amorphous In-Ga-Zn-O (In:Ga:Zn = 3:2:1), Ga atom (bonded to 4 O; 2.76 Å from the defect) at an O vacancy holding two H (charge +2; as one H on metal and a hydroxyl; the missing O was bonded to 2 In and 1 Ga; nearest metals In at 2.0 Å, In at 2.1 Å, Ga at 2.8 Å, Ga at 3.0 Å and Ga at 3.4 Å) by HSE06 on r2SCAN geometries (remark: such values missed their lab check; a learned potential made the glass) => quadrupole coupling C_Q of ⁷¹Ga 13.2 MHz
pristine platinum (111) substrate, O atom (bonded to H and C) of intact adsorbed HCOOH, coverage 0.94 per nm² by r2SCAN+rVV10 => bond length O-H 1.01 Å, bond length O-C 1.30 Å, height above the adsorbate-free surface's top heavy atom 3.0 Å
BP/WSSe bilayer with BP on top and WSSe ordered Se-W-S from the bottom, in AbA Ca stacking, sites lettered from the bottom, anions in capitals, strained to a common lattice by rev-vdW-DF2 (remark: not checked against measurements; sensitive to the choice of valence shells) => energy relative to AbA Bc stacking 39.96 meV per unit cell, interlayer spacing between the facing atomic planes 3.536 Å
hafnium monocarbide (space group Fm3̄m, No. 225), vacancy-mediated migration of Li, on Hf's site, paired with a vacancy of Hf by RPBE on r2SCAN geometries (remark: not checked against measurements) => solute-vacancy binding energy (positive if they attract) 2.45 eV
polar orthorhombic (Pca21) Hf₀.₇₅Zr₀.₂₅O₂ with Mg on 6.25% of the cation sites and compensating vacancies on 3.12% of the O sites, stress-free, one quasi-random Hf23Zr7Mg2O62 cell, uniform polarization reversal with the polar and spacer layers swapping roles by HSE06 on r2SCAN+rVV10 geometries => computed band gap (at the transition state) 5.49 eV
2H-molybdenum(IV) sulfide (space group P6₃/mmc, No. 194), N atom occupying a S lattice site complexed with a C atom occupying a S lattice site, 2H polytype, at the measured lattice, charge -1, C3v symmetry, atom: the defect's C, with 1 N and 3 Mo as neighbours by DFT-r2SCAN => single-atom (Einstein) wavenumber (stiffest axis, with all other atoms held) 711 cm-1, single-atom (Einstein) wavenumber (middle axis, with all other atoms held) 708 cm-1, single-atom (Einstein) wavenumber (softest axis, with all other atoms held) 589 cm-1
ZnInGaO4 (space group R3m), Zr on In's site, ordered model, charge +1, no free-carrier scattering, 1e20 defects/cm³ by HSE06 (partly with r2SCAN force constants) + T-matrix and Boltzmann transport (remark: the same calculation in r2SCAN missed its lab check on dopants that give free carriers; the defect's scattering is probably a little low; the change in the bonds probably reaches beyond the atoms calculated; the real, disordered material conducts heat much less well) => lattice thermal conductivity at 300 K (along c) 16.3 W/(m K)
the aqueous oxidation of the Si-H bond of SiH2(CH3)-H (a cluster model of hydrogen-rich SiC or SiCO) by HO2⁻, 3 further explicit waters, etchant at 1 mol/L, multistep oxidation by B3LYP-D4/C-PCM (remark: this method missed its lab check) => Gibbs energy rise at 25 °C (between the two points that set ωB97M-V's barrier) 87.4 kJ/mol
F/Si(110) at a coverage of one F on every top-layer Si atom, etch step (*Si)(*SiF)2SiF + F2(g) → (*Si)(*SiF)SiF2 + *SiF2 (F2 breaking the Si-Si chain bond), 1.25 nm² cell by RPBE//r2SCAN+rVV10 (remark: r2SCAN+rVV10 missed its lab check on barriers; a lower path may exist; for an etchant aimed at that atom, though a free one may go elsewhere) => activation barrier (from the adsorbed state) 0.21 eV, transition-state energy (relative to the separated reactants) 0.31 eV, overall barrier (largest rise from any state to a later one) 0.31 eV
amorphous Ga-Zn oxide (Ga:Zn = 1:2), 11 O atoms (those within 4 Å of the defect) at an O vacancy (charge 0; the missing O was bonded to 1 Ga and 3 Zn; nearest metals Ga at 1.4 Å, Zn at 1.6 Å, Zn at 2.2 Å, Zn at 2.3 Å and Zn at 3.2 Å) by DFT-r2SCAN (remark: not checked against measurements; a learned potential made the glass) => mean initial-state O 1s binding-energy shift (relative to the same atoms without the defect) 0.04 eV
AlN(0001), with three F for every four top Al atoms, recoil ejection of AlF from the surface, kick along the outward normal to the group AlF as a whole with ligands that it shared with its neighbours, which has 3 Al-N, 1 Al-F and 1 F-Al bonds to the surface and whose Al lies 1.69 Å below the highest atom, 1.00 nm² cell at 0 K, one trajectory after a recoil of 13.12 eV by r2SCAN molecular dynamics => gain in potential energy (at 114.04 fs) 9.92 eV, gain in potential energy (at 145.39 fs) 10.00 eV
Ga-Zn-O in the amorphous phase (Ga:Zn at. ratio 1:1), O atom (of those within 4 Å) whose 1s level changes most at an O vacancy (charge +2) by LAK on r2SCAN geometries (remark: such values missed their lab check; a learned potential made the glass; most sites include a lasting rearrangement of the glass) => size of the quadrupole coupling C_Q of ¹⁷O (mean over the 5 sites where it's bonded to 3 Ga) 5.39 MHz, size of the quadrupole coupling C_Q of ¹⁷O (mean over the 5 sites where it's bonded to 3 Ga and 1 Zn) 2.75 MHz, size of the quadrupole coupling C_Q of ¹⁷O (mean over the 7 sites where it's bonded to 1 Ga and 2 Zn) 4.43 MHz
rearranged form of fluorinated hexagonal La2O3(0001), with F, after adsorbing 6.7 HF per nm², reaction HF(g) → HF(surface, split or whole), 1.20 nm² cell by RPBE//r2SCAN+rVV10 (remark: not checked against measurements; a rebuilt layer, which a real surface needn't reach) => mean reaction energy (from zero up to this coverage) -1.13 eV, mean reaction energy (from 5.0 per nm² up to this coverage) -1.34 eV
C interstitial near the amorphous Al₂O₃/amorphous InGaZn₄O₇ interface, 5.5 Å into the amorphous Al2O3 from interface 2, bonded to 1 Al + 2 O at charge +2, Fermi level at the VBM of amorphous InGaZn4O7, against graphite by HISS (remark: one site in one model; not converged with the cell's size; not checked against measurements) => formation energy (charge +2) -3.83 eV
Ga₂O₃ (amorphous), O atom (neighbours Ga at 1.82 Å (which has 4 O), Ga at 1.87 Å (4 O), Ga at 2.11 Å (6 O)), defect-free, quenched sample 5, 1 eV broadening, energy scale calibrated to ZnO's measured peak by r2SCAN with a full core hole (remark: not checked against measurements; a learned potential made the glass) => peak cross-section of the O K-edge absorption (1st of 2 peaks) 1.34 Mb, peak cross-section of the O K-edge absorption (2nd of 2 peaks) 0.79 Mb
pristine Mo(110) slab, band of the twist of CH2 bonded to C and three Mo (mixed with the twist of CH2 bonded to C and two Mo; one mode per cell) at the reacting site after the step Et* → CH2=CH2* + H* (earlier: Et is adsorbed alone), 1.1 nm² cell by rev-vdW-DF2 (remark: not checked against measurements; the product may have lower forms) => infrared intensity (per cell, field normal to the surface) 0.8 km/mol
In-Zn-O in the amorphous phase (In:Zn at. ratio 2:1), O atom (bonded to 4 In; 3.16 Å from the defect) at interstitial H (charge -1; as H on metal; nearest metals In at 1.9 Å, In at 2.0 Å, In at 2.2 Å, In at 3.0 Å and Zn at 3.3 Å) by LAK on r2SCAN geometries (remark: such values missed their lab check; a learned potential made the glass; usually not the lowest form at this charge; includes a lasting rearrangement of the glass) => quadrupole coupling C_Q of ¹⁷O 3.03 MHz
gaseous SiClBrI, name: bromochloroiodosilyl radical by binary-encounter-Bethe (BEB) theory on G0W0 levels//ωB97X-D3(BJ) (remark: not checked against measurements) => electron energy at the peak of the ionization cross section 58 eV
amorphous In-Zn oxide (In:Zn = 1:5), O atom (neighbours Zn at 1.91 Å (which has 4 O), Zn at 1.92 Å (4 O), Zn at 2.12 Å (5 O), Zn at 2.14 Å (4 O); 2.78 Å from the defect) at an O vacancy with one H 2.1 Å away (charge 0; as H on metal; the missing O was bonded to 4 Zn; the metals nearest to the vacant site are Zn at 1.9 Å, Zn at 2.0 Å, Zn at 2.1 Å, Zn at 2.4 Å and Zn at 2.7 Å) by DFT-r2SCAN (remark: a learned potential made the glass; it may ionize in a larger cell; this form is never the stable one in HSE06) => net s spin on the atom (in its PAW sphere) 0.007 electrons, net p spin on the atom (in its PAW sphere) 0.045 electrons
O adsorbed on clean Ag(100), coverage 18.1 nm⁻², reaction 1/2 O2(g) → O(surface), 1.33 nm² cell by RPBE//r2SCAN+rVV10 (remark: r2SCAN+rVV10 missed its lab check; a rebuilt layer, which a real surface needn't reach; the slab may be too thin) => mean reaction energy (from zero up to this coverage) -0.03 eV, mean reaction energy (from 12.0 per nm² up to this coverage) 0.01 eV
MoC (space group P-6m2), Ag migration by the vacancy mechanism, on C's site, paired with a vacancy of C by PBEsol on r2SCAN geometries (remark: the same calculation in r2SCAN missed its lab check; an upper bound) => activation energy of diffusion at a fixed vacancy concentration 2.09 eV
the aqueous cleavage of the Al-O bond of [Al(OH)3-OSi(OH)3]⁻ (a cluster model of a silicate of Al) by water, 3 further explicit waters, in pure water, hydrolysis by ωB97M-V/C-PCM//B3LYP-D4 (remark: this method missed its lab check; the change with temperature is unreliable; the metal has fewer neighbors than in many solids, so may react far more easily than its film; the metal may hold too few waters; ωB97M-V's barriers on metals are below measured ones; forms with a further bridge, which can be much lower, were left out) => log10 of the Eyring rate per bond in s⁻¹ (80 °C, in pure water) 4.0, log10 of the Eyring rate per bond in s⁻¹ (160 °C, in pure water) 3.9
Ga-Zn-O in the amorphous phase (Ga:Zn at. ratio 5:1), O atom (bonded to 2 Ga and 1 Zn; 2.76 Å from the defect) at interstitial H (charge -1; as a hydroxyl; nearest metals Ga at 2.4 Å, Ga at 2.5 Å, Ga at 2.6 Å, Ga at 2.6 Å and Ga at 2.9 Å) by DFT-r2SCAN (remark: not checked against measurements; a learned potential made the glass; metals trap two of the electrons; includes a lasting rearrangement of the glass; without the cell's charged background, about 0.2 eV higher per unit of positive charge; with the core hole its sign may differ) => initial-state O 1s binding-energy shift (relative to its element's mean in the defect-free film) -0.02 eV, initial-state O 1s binding-energy shift (relative to the same atom without the defect) -0.08 eV
the reaction Ni(iPr-dad)2(g) + 12 H2O2(g) → Ni(s) + 12 CO2(g) + 4 HCN(g) + 26 H2(g), iPr-dad: 1,4-diisopropyl-1,4-diazabutadiene by ωB97M-V with measured sublimation enthalpies (remark: this method missed its lab check) => reaction enthalpy at 298 K -25.39 eV
titanium monosilicide (space group Pnma, No. 62), Ge in an interstitial position by PBEsol on r2SCAN geometries (remark: not checked against measurements; it pushes an atom of Si off its site) => solution energy (against bulk Ge) 4.02 eV
gallium(III) nitride, Rh in an interstitial position, charge +2, spin 1/2, about Cs symmetry, nucleus: Rh with 6 N at 2.15 to 2.41 Å and 6 Ga at 2.29 to 2.72 Å, part of the defect and with the most spin by DFT-HSE06 => net spin on the atom (in its Voronoi cell) 0.667 electrons, net s spin on the atom (in its PAW sphere) 0.003 electrons, net p spin on the atom (in its PAW sphere) -0.002 electrons, net d spin on the atom (in its PAW sphere) 0.662 electrons
a-SiCN:H (21 at.% H, Si₄₆N₃₂C₂₆H₂₈), reaction Si-N + HCl → Si-Cl + H-N of one molecule with one Si-N bond, at one 1.73 Å bond picked as typical, with the attacked Si bonded to 2 N and 2 C, and the leaving N to 3 Si at angles of 121° and 122° to the bond by PBE0-D3(BJ) on r2SCAN+rVV10 geometries (remark: the same calculation in r2SCAN+rVV10 missed its lab check on reaction energies; the glass is a bond-switching model; this glass's gap and easiest reactions may be those of defects; the attacked bond doesn't fully break) => reaction energy (from the free gas and the empty glass, negative if favourable) 1.38 eV
Si₂H₆(ads) on HfSi(210) (Si-term., b < c < a) by r2SCAN+rVV10//rev-vdW-DF2 (remark: the same calculation in rev-vdW-DF2 missed its lab check on binding energies; an adsorbate has partly split) => harmonic free energy of adsorption at 10 Pa (200 °C) -0.83 eV, harmonic free energy of adsorption at 10 Pa (300 °C) -0.55 eV, harmonic free energy of adsorption at 10 Pa (400 °C) -0.28 eV
an adlayer of CO on Al-terminated NiAl(100), 1.0 nm² cell by rev-vdW-DF2 (remark: not checked against measurements) => mean adsorption energy per adsorbate (negative if bound) (1.0 per nm²) -1.83 eV, mean adsorption energy per adsorbate (negative if bound) (3.0 per nm²) -1.72 eV, mean adsorption energy per adsorbate (negative if bound) (4.0 per nm²) -1.69 eV, mean adsorption energy per adsorbate (negative if bound) (5.0 per nm²) -1.52 eV, mean adsorption energy per adsorbate (negative if bound) (10.0 per nm²) -1.02 eV, mean adsorption energy per adsorbate (negative if bound) (12.1 per nm²) -0.95 eV
SiH₂Cl* on Ni/Si-terminated NiSi(111) bearing 1.9 pre-adsorbed 1-dimethylamino-2-propoxide (dmap) ligands per nm², 1.54 nm² cell, dmap: 1-dimethylamino-2-propoxide by rev-vdW-DF2 (remark: the layer has a lower arrangement that the search missed) => net Bader charge on the adsorbate -0.16 e, work function change on adsorption 0.69 eV, highest harmonic wavenumber of the adsorbate 2065 cm-1
β-Si₃N₄(0001) (NH₂: 6.0/nm², NH: 6.0/nm²), reaction N-H* + Nb(OEt)5 → N-Nb(OEt)4* + EtOH (first ligand exchange), 1.50 nm² cell by transition-state theory on r2SCAN+rVV10 (remark: this method missed its lab check on barriers; the products lie above the transition state) => log10 of the rate constant of crossing the barrier in s⁻¹ (from the adsorbed state, 100 °C) 2.9, log10 of the rate constant of crossing the barrier in s⁻¹ (from the adsorbed state, 200 °C) 5.0, log10 of the rate constant of crossing the barrier in s⁻¹ (from the adsorbed state, 300 °C) 6.4, log10 of the rate constant of crossing the barrier in s⁻¹ (from the adsorbed state, 400 °C) 7.3
Rh(CH₂CHCH) adsorbed on the Rh(100) surface by r2SCAN+rVV10//rev-vdW-DF2 (remark: the same calculation in rev-vdW-DF2 missed its lab check) => formation energy (against Rh(s), CH4(g) and H2(g)) 2.99 eV